Crystal, Symmetry, System, Method, Remark, Result
Ag3Pd, #194, "zinc incorporated on the silver sublattice, 1-in-18 replacement", PBEsol, -, N(E) within ~0.4 eV of EF 0.269 states/eV per atom
CaC6, #194, "boron incorporated on the carbon sublattice, doped with 2.08% boron", HSE06, -, N(E) within ~0.4 eV of EF 0.165 states/eV per atom
CaHf4S8, R-3m, "neutral Hf vacancy (site 2 of 2), 26-atom cell", optB88-vdW, -, N(E) within ~0.4 eV of EF 0.362 states/eV per atom
SrCuGaN, P4/nmm, "neutral N-on-Ga antisite, 32-atom cell", r²SCAN+SOC, -, N(E) within ~0.4 eV of EF 0.307 states/eV per atom
Al16Ir7Ti6, #225, -, LDA, doubtful, N(E) within ~0.4 eV of EF 0.533 states/eV per atom
In5Pt11, #10, "neutral platinum-site vacancy (site 3 of 7), simulation box of 32 atoms", SOGGA11, -, N(E) within ~0.4 eV of EF 0.418 states/eV per atom
Ba2Te2Se3S, Amm2, -, LDA, -, N(E) within ~0.4 eV of EF 0.258 states/eV per atom
CuCo3TaTi, #160, "zirconium incorporated on the titanium sublattice, 1-in-4 replacement", HSE06, "doubtful: the cells may differ in a second way, such as a distortion that only some of them made, so their differences needn't come from the stated change", N(E) within ~0.4 eV of EF 0.590 states/eV per atom
Pd3IrSc2Si4, #21, "indium incorporated on the palladium sublattice (4-fold site), 1-in-9 replacement", HSE12s, -, N(E) within ~0.4 eV of EF 0.333 states/eV per atom
ScPd5Te, P4/mmm, -, HSE12s, -, N(E) within ~0.4 eV of EF 0.237 states/eV per atom
TiB2 (titanium diboride), #164, "zirconium incorporated on the titanium sublattice, 1-in-18 replacement", HSE06, -, N(E) within ~0.4 eV of EF 0.108 states/eV per atom
CuTi5Sb3, #193, "molybdenum incorporated on the titanium sublattice (8-fold site), 1-in-20 replacement", r2SCAN, -, N(E) within ~0.4 eV of EF 0.659 states/eV per atom
Cr4ZrHf, #216, "titanium incorporated on the hafnium sublattice, 1-in-4 replacement", PBEsol, -, N(E) within ~0.4 eV of EF 0.786 states/eV per atom
Ni2Ge (dinickel germanide), #194, "platinum incorporated on the nickel sublattice (14-fold site), 1-in-24 replacement", MS-B86bl, -, N(E) within ~0.4 eV of EF 0.560 states/eV per atom
InAu6, #123, "gallium incorporated on the indium sublattice, 1-in-4 replacement", r2SCAN, doubtful, N(E) within ~0.4 eV of EF 0.305 states/eV per atom
Pd2Ca4N, #139, -, optPBE-vdW, -, N(E) within ~0.4 eV of EF 0.438 states/eV per atom
Pt5S4Se3Te3, #156, -, vdW-DF-cx, -, N(E) within ~0.4 eV of EF 0.292 states/eV per atom
AlCu6Co, #123, "neutral cobalt-site vacancy, simulation box of 32 atoms", PBEsol, -, N(E) within ~0.4 eV of EF 0.491 states/eV per atom; degree of spin polarisation around EF -4.60 %; largest local spin magnetic moment μ_spin 1.342 μ_B
Mo6NaSe8, #148, "sulfur incorporated on the selenium sublattice (next to 4 Mo), 1-in-16 replacement", PBEsol, -, N(E) within ~0.4 eV of EF 0.556 states/eV per atom
Mn2Ge, #194, -, TM, -, N(E) within ~0.4 eV of EF 0.793 states/eV per atom; degree of spin polarisation around EF -12.43 %; largest local spin magnetic moment μ_spin 2.516 μ_B
CuCaO2, #123, -, PBEsol, -, N(E) within ~0.4 eV of EF 0.185 states/eV per atom
TiPo, P63/mmc, "(11-20) surface, 7.4 Å film", r²SCAN+D3(BJ)+SOC, -, N(E) within ~0.4 eV of EF 0.920 states/eV per atom
CoRuVSi3, #160, "neutral ruthenium-site vacancy, simulation box of 24 atoms", r2SCAN, -, N(E) within ~0.4 eV of EF 0.463 states/eV per atom
ZrAuZn4, P6/mmm, "neutral Zn vacancy, 36-atom cell", HSE06, -, N(E) within ~0.4 eV of EF 0.334 states/eV per atom